First-principles data

crystal; case; theory; net atomic charge of germanium from intrinsic atomic orbitals [e]; average Cl ligand charge (IAO) [e]; average net charge per OH⁻ ligand from IAO population analysis [e]; IAO charge on the most positive H [e]
aqueous [GeCl2(OH)2]²⁻ ion; singlet seesaw complex; ωB97M-V/SMD//B3LYP-D4 with no outer waters; 0.68; -0.76; -0.58; 0.369